With transition-state theory on rev-vdW-DF2//r2SCAN+rVV10 (no better than guessing on published processes), we obtain for the initial uptake of bis(2,4-dimethylpentadienyl)ruthenium after the inhibitor bis(dimethylamino)dimethylsilane (100 Pa; a layer with a one-molecule gap in each cell wherever it stays, which leaves SiOCH with none) on pristine Ru(0001) against a methylated amorphous SiO2 model of SiOCH bearing 2.8 Si-CH3 and 1.4 OH groups per nm² (precursor at 10 Pa) (remark: this method missed its lab check on sticking probabilities; first steps on ideal surfaces, not a film's selectivity; one patch of a glass that a learned potential made; the slab may have a lower form; this approach missed its lab check on selectivity; uptake on Ru(0001) may be too high; uptake on SiOCH may be too low) a decadic logarithm of the uptake rate ratio r(Ru(0001))/r(SiOCH) at 150 °C of 11.5, a decadic logarithm of the uptake rate ratio r(Ru(0001))/r(SiOCH) at 250 °C of 10.2 and a decadic logarithm of the uptake rate ratio r(Ru(0001))/r(SiOCH) at 350 °C of 8.9.